Calculated properties

crystal & symmetry & system & functional & remark & result \\
\hline
francium silver sulfide FrAg$_{3}$S$_{2}$ & P$\bar{3}$m1 & - & GGA-PBEsol & without LO-TO splitting & highest zone-center phonon frequency 362 cm⁻¹ \\
W-Mo-Ni compound W$_{2}$Mo$_{2}$Ni & P1 & under biaxial strain of +0.75% in the (001) plane & r²SCAN & - & lattice constant a 3.228 Å; lattice constant b 5.047 Å; lattice constant c 5.126 Å; density 13.67 g/cm³; mean distance to the nearest neighbour 2.651 Å; shortest distance from W to its first shell of neighbours 2.647 Å \\
Sc-Ti-Mn-Co compound Sc$_{4}$TiMnCo$_{6}$ & P$\bar{3}$m1 & - & r²SCAN & doubtful & volume 14.6 Å³ per atom \\
Al$_{4}$As$_{3}$Sb & P$\bar{4}$m2 & - & GGA-PBEsol & - & hole mass (harmonic mean over directions) 0.217 m_e \\